DFT results

| crystal | space group | case | method | remark | result |
|---|---|---|---|---|---|
| reaction Co(iPr-amd)2(g) + 2 SiHCl3(g) → CoSi(s) + 2 CH3CH(CH3)NC(CH3)NC(CH3)CH3(g) + SiCl4(g) + H2(g) + 2 HCl(g) | - | iPr-amd: N,N'-diisopropylacetamidinate | rev-vdW-DF2 | this method missed its lab check, putting depositions too far uphill | reaction energy (electronic) 0.81 eV; Gibbs reaction energy at 200 °C, all gases at 1 bar each -1.70 eV; Gibbs reaction energy at 300 °C, all gases at 1 bar each -2.14 eV; Gibbs reaction energy at 400 °C, all gases at 1 bar each -2.59 eV |
| cation-codoped polar orthorhombic ZrO2 containing Ba (3.12% of cation sites) and Mo (3.12% of cation sites) | - | stress-free boundary conditions, one quasirandom Zr30BaMoO64 simulation cell, whole-cell polarization switching that swaps polar and spacer layers | DFT-LDA | the same calculation in r2SCAN+rVV10 missed its lab check; real films switch at far lower fields | intrinsic coercive field from max. dE/dP along the path, forward switching 8.2 MV/cm; Ec,int from the path's maximum slope, backward direction 8.6 MV/cm |
| TaC | Fm-3m | Ga on C's site | RPBE on r2SCAN geometries | not checked against measurements | Ga impurity formation energy, referenced to bulk Ga and diamond 4.54 eV |
| a-In-Zn-O (cation ratio In:Zn = 5:1) | - | O atom (bonded to 4 In; to 3 In without the defect; 3.19 Å from the defect) at an O vacancy holding two H (charge 0; as two H on metals; the missing O was bonded to 3 In; nearest metals In at 1.8 Å, In at 2.3 Å, In at 2.4 Å, In at 3.1 Å and In at 3.3 Å) | DFT (r2SCAN) | such values missed their lab check; a learned potential made the glass | C_Q (e²qQ/h) of ¹⁷O 2.60 MHz; η (EFG) 0.71 |
| amorphous mixed oxide of indium, gallium and zinc in the atomic proportions 5:1:3 | - | Zn atom (bonded to 4 O; 3.31 Å from the defect) at an O vacancy holding one H (charge -1; as H on metal; the missing O was bonded to 4 In; nearest metals In at 1.7 Å, In at 1.8 Å, In at 2.2 Å, In at 2.4 Å and Zn at 3.2 Å) | DFT (r2SCAN) | not checked against measurements; a learned potential made the glass; it may ionize in a larger cell; metals trap two of the electrons, and in HSE06 such forms are almost never as stable as charge +1; without the cell's charged background, about 0.2 eV higher per unit of positive charge; with the core hole its sign may differ | Zn 1s BE shift (initial state only) vs. mean Zn BE of the defect-free film -0.07 eV; Zn 1s binding energy shift in the initial-state approximation, relative to the same atom without the defect 0.06 eV |
| oxidation of the Ge–Si bond in GeH3-SiH3 (a cluster model of SiGe) by aqueous H2O2 in the presence of HF | - | stepwise oxidation by 1 molar preassociated etchant with 3 added explicit waters | LC-ωPBE-D3(BJ)/SMD//B3LYP-D4 | this method missed its lab check | ΔG of the reactant complex vs. separated reactants (25 °C) 20.7 kJ mol⁻¹; relative Gibbs energy of the intermediate (bond unbroken, 25 °C, separated reactants = 0) 113.3 kJ mol⁻¹; Gibbs energy of the second transition state relative to the separated reactants (Ge-O forms, Ge-Si breaks, O-O breaks and 2 H transfers, 25 °C) 145.0 kJ/mol; G_rel of the product complex (25 °C, reference: infinitely separated reactants) -408.6 kJ mol⁻¹ |
| tetragonal (P42/nmc) ZrO2 with Y on 3.12% of the cation sites, Gd on 3.12% of the cation sites and compensating vacancies on 1.56% of the O sites | - | stress-free, one quasi-random Zr30YGdO63 cell | r2SCAN+rVV10 | - | effective number of nearest neighbors of Y 7.6; average first-shell bond length of Y 2.309 Å; effective number of nearest neighbors of Zr 6.8; average first-shell bond length of Zr 2.158 Å; effective number of nearest neighbors of Gd 7.9; average first-shell bond length of Gd 2.348 Å |
| monoclinic hafnia | - | Zr_{Hf}-La_{Hf} complex, total magnetic moment 2 μB for q = +1 and 1 μB for q = 0 | DD-r2SCAN | the host itself traps this carrier about as well | (+1/0) charge transition level above the VBM 0.72 eV; (+1/0) charge transition level below the CBM 5.86 eV |
| amorphous mixed oxide of indium, gallium and zinc in the atomic proportions 3:2:1 | - | In atom (neighbours O at 2.10, 2.12, 2.14, 2.15 and 2.18 Å; nearest metal Zn at 3.10 Å; 4.58 Å from the defect) at an O vacancy with one H 3.3 Å away (charge 0; as H on metal; the missing O was bonded to 1 Ga and 3 Zn; the metals nearest to the vacant site are Ga at 1.7 Å, In at 1.9 Å, Zn at 2.2 Å, Ga at 3.3 Å and In at 3.8 Å) | HSE06 on r2SCAN geometries | not checked against measurements; a learned potential made the glass; this method's Ga and In couplings were 30 to 70% too small in two measured radicals; the isotropic part lacks core polarization; this form is never the stable one in HSE06 | isotropic ¹¹⁵In HFCC 76.1 MHz; principal value of A(¹¹⁵In) with the smallest magnitude 73.3 MHz; principal value of A(¹¹⁵In) with the second-largest magnitude 73.5 MHz; largest-magnitude principal value of the ¹¹⁵In hyperfine tensor 81.6 MHz |
| AlN(0001) with 0.75 F per top-layer Al atom | - | surface Al atom (bonded to 3 N; 2.1 Å below the adsorbate-free surface's top heavy atom) beside intact adsorbed AlMe3, areal coverage of 1.00 per square nanometer | HSE06 ΔSCF on r2SCAN+rVV10 geometries | its lab check passed, but had no case like this; the slab has an unscreened polarization field; the slab's own field lowers the top's lines by roughly 0.55 eV against the substrate's; its calibration, in a metal, may not carry over; a bond of the surface opens | Al 2p3/2 binding energy (referenced to the vacuum level of the adsorbate-free surface, calibrated to one measured line) 80.87 eV |
| SiH3Cl adsorbed on Sc/Si-terminated ScSi(010) (axes c < a < b) | - | - | rev-vdW-DF2 | this method missed its lab check; some starts fell apart, so it may be short-lived | ΔE_ads (negative for stable adsorption) -1.24 eV; E_f [SiH4(g)/HCl(g)/H2(g) reference] -2.00 eV |
| initially bare bixbyite Y2O3(111) surface after replacement of 1.5 O/nm² with Br (2 Br per O replaced) | - | reaction O(surface) + Br2(g) → 2 Br(surface) + 1/2 O2(g), surface unit cell of 1.94 nm² | RPBE//r2SCAN+rVV10 | not checked against measurements | average reaction energy from zero to this coverage -1.43 eV |
| Si2N2O | Cmc21 | C on N's site next to P on Si's site, in its lowest form at each charge | hybrid DFT (HSE06) | the pair may not be bound; not checked against measurements | lowest of the three principal elastic dipole components, charge -2, Fermi level pinned to the VBM (positive = lattice dilation) 5.3 eV; middle principal elastic dipole moment at charge -2, Fermi level at VBM (sign convention: positive expands the crystal) 11.7 eV; maximum eigenvalue of the elastic dipole tensor Pij for q = -2 and EF = E_VBM (positive = expansive) 20.4 eV |
| a-In-Ga-O (cation ratio In:Ga = 1:5) | - | Ga atom (bonded to 6 O at 1.88 to 2.24 Å), defect-free quenched configuration #8 | LAK on r2SCAN geometries | such values missed their lab check; a learned potential made the glass | ⁷¹Ga NMR quadrupolar coupling parameter C_Q -23.1 MHz |
| Si–Si bond cleavage in the SiGe cluster model SiF3-Si(SiH3)(GeH3)2 by HF2⁻ in aqueous solution | - | microsolvated by 3 extra waters, 1 mol/L etchant, associative route | ωB97M-V/C-PCM//B3LYP-D4 | this method missed its lab check | Gibbs free energy of TS4 relative to the separated reactants (Si-O formation, H transfer) at 25 °C 25.1 kJ mol⁻¹; free energy of the fourth intermediate referenced to the isolated reactants, bond broken with a new group on the centre, T = 25 °C 24.8 kJ mol⁻¹; ΔG(TS5) vs. separated reactants (2 H transfers, 25 °C) 26.5 kJ mol⁻¹; G_rel of the product complex (25 °C, reference: infinitely separated reactants) -130.9 kJ mol⁻¹ |
| ZB AlN containing 16.7% magnesium and 16.7% germanium (cation basis) | - | zero stress, one Al32Mg8Ge8N48 special quasirandom structure (SQS) | DFT (PBEsol) | not checked against measurements | energy relative to the wurtzite-type (B4) structure 19.6 meV per formula unit |